Calculations on Ge2STe (space group Cm) (-0.75% biaxial strain in the (100) plane) with PBE0@PBE yield a theoretical electronic band gap of 1.2 eV.
With AM05, we obtain for kesterite Cu2ZnSnS4 (uniaxially strained by +1.5% along [001]) a theoretical electronic band gap of 0.2 eV.
Calculations on NbMoCo2 (space group Cmmm) with AM05 yield a theoretical electronic band gap of 0.0 eV.
With PBE0, we obtain for hexagonal Hf3Si3N8 (space group P-6) a theoretical electronic band gap of 4.2 eV.
Calculations on tetragonal Pb2HfO4 (space group I4/mmm) (4 GPa) with HSE06@PBE yield a theoretical electronic band gap of 2.8 eV.
Calculations on rhombohedral NaICl2 (space group R-3m) with HSE06@PBE yield a theoretical electronic band gap of 3.1 eV.
With DFT-PBE, we obtain for monoclinic MgPbGe2N4 (space group Cm) (5 GPa) a theoretical electronic band gap of 1.2 eV.
With DFT-HSE06, we obtain for tetragonal In5PAs4 (space group I-4m2) a theoretical electronic band gap of 0.3 eV.
With DFT-PBEsol, we obtain for tetragonal Hf2NbTiO8 (space group P-4m2) a theoretical electronic band gap of 0.0 eV.
With rev-vdW-DF2, we obtain for Mo2Sn3S10 (space group C2/m) a theoretical electronic band gap of 0.0 eV.
Calculations on ScTaO4 (space group P-1) with HSEsol yield a theoretical electronic band gap of 4.9 eV.
With LDA (VWN), we obtain for sulvanite Cu3NbS4 (space group P-43m) a theoretical electronic band gap of 1.6 eV.